DFT results

According to PET-OMAD-S (machine-learned potential), Ge substituting for P in CsGaP (Immm) (1 in 10) has a ΔE_sub of 1.3 eV.
According to DFT-r2SCAN, a lead-on-tantalum substitution (Pb_Ta) in tantalum molybdenum nitride TaMoN (No. 129) (1 out of 8) has a cell length a of 3.122 Å, a lattice constant c of 7.821 Å, an average of the 5 shortest interatomic distances from the doping site of 2.477 Å and a change in average atomic volume of 2.990 %.